Calculated properties

With PBEsol, we obtain for a sheet of NbWS2Te2 (remark: doubtful) a work function of 4.86 eV.